Computed values

HSE06+SOC run on ZnxCd1−xSe (x = 0.3125)/ZnxMg1−xTe (x = 0.5) interface on a (001) CdSe substrate finished: conduction band step from Zn0.3125Cd0.6875Se to Zn0.5Mg0.5Te = 1.42 eV, valence band step from Zn0.5Mg0.5Te to Zn0.3125Cd0.6875Se = -0.454 eV, calculated Eg(Zn0.3125Cd0.6875Se) = 1.46 eV, calculated Eg(Zn0.5Mg0.5Te) = 2.42 eV
r²SCAN+rVV10 run on tellurium trioxide (Cmcm, no. 63) finished: formation enthalpy = -0.97 eV per atom; vs experimental value: TeO3 (R-3c): formation enthalpy = -352 kJ/mol
HSE06+SOC run on InxAl1−xAs (x = 0.75)/In0.6875Al0.3125As0.875Sb0.125 interface on a (001) In0.875Al0.125As substrate finished: conduction band step from In0.75Al0.25As to In0.6875Al0.3125As0.875Sb0.125 = 0.0542 eV, valence band step from In0.6875Al0.3125As0.875Sb0.125 to In0.75Al0.25As = -0.110 eV, calculated Eg(In0.75Al0.25As) = 0.766 eV, calculated Eg(In0.6875Al0.3125As0.875Sb0.125) = 0.710 eV
r²SCAN+rVV10 with HSE06 band edges run on Pnma PbBr2(101) on F-43m CdTe(110) finished: valence band step from CdTe to PbBr2 = -2.17 eV, conduction band step from CdTe to PbBr2 = 0.0499 eV
r2SCAN meta-GGA run on CdZnOS (Pca21, no. 29) finished: formation enthalpy = -1.15 eV per atom
r²SCAN+rVV10 run on R32 Ni3Se2(01-12) on I-42d CuAlS2(110) (remark: this method failed a lab check: work of separation) finished: work of separation (WoS) = 0.351 J m⁻²
r²SCAN+rVV10 run on Nd2S3(100)/LaAsTe(001) finished: work of separation (WoS) = 0.909 J m⁻², smallest cross-interface atomic separation = 3.02 angstrom, interfacial dipole = 0.580 eV
r2SCAN meta-GGA run on Mg3Zn3In2N2S6 (Pca21) finished: density = 3.84 g/cm3, formation energy with respect to competing phases = 50 meV atom⁻¹, crystal binding energy relative to isolated atoms = 3.57 eV per atom
a dielectric-dependent hybrid+SOC run on PbTiO3/NaTaxSb1−xO3 (x = 0.5) interface on a (001) SrTiO3 substrate finished: valence band step from NaTa0.5Sb0.5O3 to PbTiO3 = 1.76 eV, calculated Eg(PbTiO3) = 2.41 eV, calculated Eg(NaTa0.5Sb0.5O3) = 5.29 eV
r²SCAN+rVV10 run on Ir(111)/Mg3Sb2(0001) finished: smallest cross-interface atomic separation = 2.57 angstrom, interfacial dipole = 1.98 eV
r2SCAN meta-GGA run on Ta2Cr3Ge (Cmcm, no. 63) finished: formation enthalpy = -0.12 eV per atom
r²SCAN+rVV10 run on NdPt2(110)/cubic ZnS(110) finished: smallest cross-interface atomic separation = 2.44 angstrom, interfacial dipole = -0.810 eV
r2SCAN meta-GGA run on a-SiO2/(Ba,Te)Ox/a-HfO2 (Ba:Te = 75:25 in the interlayer) (remark: a learned potential made the glass) finished: change in threshold voltage = -1.06 V, additional thickness = 3.23 angstrom, (E − E_crystalline oxide) per cation = -1.33 eV
r²SCAN+rVV10 with HSE06 band edges run on CuAlSe2(110) on an AlAs(110) substrate finished: valence band step from AlAs to CuAlSe2 = -0.219 eV, conduction band step from AlAs to CuAlSe2 = 0.110 eV
r2SCAN meta-GGA run on Ti5Ru6Bi2 (I4/mmm, no. 139), (001) facet finished: electron work function = 3.62 eV
r²SCAN+rVV10 run on MgSe(100)/InGaP2(100) [zincblende (110)] finished: work of separation (WoS) = 0.736 J m⁻², smallest cross-interface atomic separation = 2.63 angstrom, interfacial dipole = -0.827 eV